Simulation summary

Formula	Space group	System	Method	a-axis length [Å]	Cell length c [Å]	Mass per unit volume [g/cm³]	⟨dNN⟩ [Å]	Minimum first-shell coordination distance d_min of Np [Å]	Maximum first-shell Np–neighbour separation r_max [Å]
Al₈Cu₄Np	I4/mmm	+4.5% biaxial strain in the (001) plane	PBEsol	9.132	4.927	5.716	2.647	3.157	3.456